First-principles data

N₂W (P6₄22, #181) / DFT (r2SCAN) / donor level depth E_C − E_D (hydrogenic model): 9.6 meV / donor Bohr radius: 34.5 angstrom / static relative permittivity ε_r screening a point charge: 21.7
melilite-type Be₂GeO₇Tm₂ / DFT (r2SCAN) / donor level depth E_C − E_D (hydrogenic model): 57.4 meV / donor Bohr radius: 10.0 angstrom / static relative permittivity ε_r screening a point charge: 12.8
Ge₇P₁₀Sr (P1, #1) / DFT (PBEsol) / donor level depth E_C − E_D (hydrogenic model): 13.3 meV / donor Bohr radius: 21.5 angstrom / static relative permittivity ε_r screening a point charge: 23.4
AgCu₂PS₄ (Pmn2₁, #31) / DFT (r2SCAN) / donor level depth E_C − E_D (hydrogenic model): 40.2 meV / donor Bohr radius: 18.8 angstrom / static relative permittivity ε_r screening a point charge: 9.5
GaO₆SbSr₂ (I4/m, #87) / DFT (r2SCAN) / donor level depth E_C − E_D (hydrogenic model): 17.2 meV / donor Bohr radius: 23.7 angstrom / static relative permittivity ε_r screening a point charge: 17.5
BiNaS₂ (R3̄m, #166) / r²SCAN+rVV10 / donor level depth E_C − E_D (hydrogenic model): 6.0 meV / donor Bohr radius: 34.6 angstrom / static relative permittivity ε_r screening a point charge: 36.7
GaInO₆Zn₃ (R3m, #160) / DFT (r2SCAN) / donor level depth E_C − E_D (hydrogenic model): 34.5 meV / donor Bohr radius: 20.4 angstrom / static relative permittivity ε_r screening a point charge: 10.2
Cu₃S₈Ta₂Tl₃ (C2, #5) / DFT (r2SCAN) / donor level depth E_C − E_D (hydrogenic model): 86.5 meV / donor Bohr radius: 5.6 angstrom / static relative permittivity ε_r screening a point charge: 17.6